compound	space group	system	functional	volume [Å³ per atom]
Ba3Ca3GaBiO2	P-4m2	-	DFT-LDA	25.0
GeSiO4	P-421m	+1.5% uniaxial strain along [001]	LAK	8.7
Ga4Te3Se	P3m1	+1% axial strain in the [0001] direction	PET-OMat-S+D3(BJ) (machine-learned potential)	28.8
BaDyFe4O7	P21	-	PBE+U	14.4